Calculated properties

At the GGA-PBEsol level, the (100) facet of BaMgAsF (P4/nmm) (6.5 Å film) shows a calculated smallest direct gap of 1.072 eV.

At the GGA-PBEsol level, ScNbCo₂Sb₂ (Pmn2₁) shows a cell volume per atom of 17 Å³/atom.